DFT results

- C (Fd-3m), Re on C's site, charge +1, 2 unpaired electrons, no free-carrier scattering, 1e20 defects/cm³, 300 K, relaxation-time approximation: PBEsol (partly with r2SCAN force constants) + T-matrix and Boltzmann transport (remark: the same calculation in r2SCAN missed its lab check on dopants that give free carriers; leaves out scattering by the defect's spin or reorientation; from a small supercell, whose images affect the defect strongly) phonon frequency at 50% cumulative lattice thermal conductivity 13 THz, Λ_ph at 50% cumulative κ_ph 110 nm
- beta-Si3N4, Cd incorporated on the Si sublattice (CdSi), charge -2, no free-carrier scattering, 1e20 defects/cm³, 300 K, relaxation-time approximation: PBEsol (partly with r2SCAN force constants) + T-matrix and Boltzmann transport (remark: the same calculation in r2SCAN missed its lab check on dopants that give free carriers; the defect's scattering is probably a little low; this method makes the pure crystal's conductivity far too high) phonon frequency at 50% cumulative lattice thermal conductivity 4.7 THz, Λ_ph at 50% cumulative κ_ph 35 nm